pristine Hf-O bond near the interface of a monoclinic HfO2(001) layer on amorphous SiO2, 0.1 Å into the monoclinic HfO2 from interface 2, total charge 0, reaction: among the atoms of Hf-O + H2, a step that breaks Si-O and H-H and forms Si-H, Si-O and O-H / r²SCAN (remark: one path at one site in one model; a more direct path may be much lower; only H's modes are counted; not checked against measurements) / zero-point energy contribution to the forward reaction barrier for hydrogen (¹H) 0.121 eV / ΔZPE of the forward barrier for D 0.086 eV / ZPVE correction to the reverse reaction barrier with H -0.109 eV / ΔZPE‡_rev (D) -0.077 eV / ZPE(final state) − ZPE(initial state), H isotope 0.231 eV / change in reaction energy due to zero-point energy, deuterated 0.163 eV
non-crystalline Ga-Zn oxide of metal composition Ga:Zn = 5:1, Zn atom (bonded to 5 O at 1.95 to 2.49 Å), melt-quench model no. 8, without defects / LAK on r²SCAN geometries (remark: such values missed their lab check; a learned potential made the glass; the sign means little, as η is near 1) / ⁶⁷Zn quadrupolar coupling constant C_Q 17.9 MHz